Cs4Sn2BrCl3I4 (space group C2/m) | DFT-LDA | alloy formation enthalpy from the I4/mmm parent compounds Cs$_2$SnCl$_2$I$_2$ and Cs$_2$SnBr$_2$I$_2$ 1.243 meV atom⁻¹